* scheelite-type YVO4, silver substituting for yttrium, 1 out of 4: DD-RSH-CAM theoretical HOMO-LUMO gap 2.797 eV, net spin magnetisation per cell 2 Bohr magnetons, largest local magnetic moment (spin contribution) 0.754 Bohr magnetons
* Y2Sc3GaN6 (C2/m), (100) surface, 20.6 Å film: vdW-DF2 ionization potential (IP) 3.5 eV